First-principles data

tetragonal C1 N3 Nb2 Ta2 [#139]
functional: PET-OMAD-S (machine-learned potential)
minimum optical phonon frequency ω$_{min}$ at the Γ point (imaginary modes negative): -152.3 cm^-1

AlB2-type hafnium diboride [#191], (0001)-plane biaxial strain: +2.4%
functional: PW91
minimum optical phonon frequency ω$_{min}$ at the Γ point (imaginary modes negative): 421.6 cm^-1

orthorhombic In1 N3 Y2 [#71]
functional: PBEsol
minimum optical phonon frequency ω$_{min}$ at the Γ point (imaginary modes negative): 103.2 cm^-1
direction-averaged optical dielectric constant: 9.347
static refractive index n(0) averaged over directions: 3.057

tetragonal Ba2 Nb1 O6 Ti1 [#123], under an applied pressure of 2.5 GPa
functional: PBEsol
minimum optical phonon frequency ω$_{min}$ at the Γ point (imaginary modes negative): 101.3 cm^-1

monoclinic ordered Ga$_{0.75}$Al$_{0.25}$Sb$_{0.25}$As$_{0.75}$ [#8]
functional: PET-OMAD-S (machine-learned potential)
minimum optical phonon frequency ω$_{min}$ at the Γ point (imaginary modes negative): 53.86 cm^-1

tetragonal Al1 La2 O6 Y1 [#123]
functional: MACE-MPA-0 (machine-learned potential)
minimum optical phonon frequency ω$_{min}$ at the Γ point (imaginary modes negative): -254.5 cm^-1

cubic gadolinium(III) nitride [#225], (110)-plane biaxial strain: -1%
functional: PET-OMat-S (machine-learned potential)
minimum optical phonon frequency ω$_{min}$ at the Γ point (imaginary modes negative): 52.98 cm^-1

bismuth tellurium iodide, sheet, in-plane strain: -0.75%, biaxial
functional: PET-OMAD-S (machine-learned potential)
minimum optical phonon frequency ω$_{min}$ at the Γ point (imaginary modes negative): 62.93 cm^-1

orthorhombic O6 Pb1 Sr1 Zr2 [#38]
functional: MACE-MPA-0 (machine-learned potential)
minimum optical phonon frequency ω$_{min}$ at the Γ point (imaginary modes negative): -48.67 cm^-1

LiTaO3 [R-3c]
functional: SevenNet-0 (machine-learned potential)
minimum optical phonon frequency ω$_{min}$ at the Γ point (imaginary modes negative): -169.9 cm^-1

monoclinic Ge3 Ni3 Pt1 Si1 [#6]
functional: MACE-MPA-0 (machine-learned potential)
minimum optical phonon frequency ω$_{min}$ at the Γ point (imaginary modes negative): 79.79 cm^-1

Cr6CdGe [Pm-3]
functional: PBEsol
minimum optical phonon frequency ω$_{min}$ at the Γ point (imaginary modes negative): 115.0 cm^-1

monoclinic Sc2 Se1 Sn2 Te4 [#8]
functional: PET-MAD-S 1.6 (machine-learned potential)
minimum optical phonon frequency ω$_{min}$ at the Γ point (imaginary modes negative): 14.17 cm^-1

monoclinic ordered AlSb$_{0.25}$P$_{0.25}$As$_{0.5}$ [#6], uniaxially strained by +0.75% along [001]
functional: PBEsol
minimum optical phonon frequency ω$_{min}$ at the Γ point (imaginary modes negative): 52.67 cm^-1

LuTaO4 [Cmmm]
functional: SevenNet-l3i5 (machine-learned potential)
minimum optical phonon frequency ω$_{min}$ at the Γ point (imaginary modes negative): -92.26 cm^-1

BaSrNb2O6 [P4/mmm]
functional: SevenNet-0 (machine-learned potential)
minimum optical phonon frequency ω$_{min}$ at the Γ point (imaginary modes negative): 56.25 cm^-1